Simulation summary

RuCuZn2 in Fm-3m was studied in r2SCAN, where its formation energy equals -0.1 eV/atom.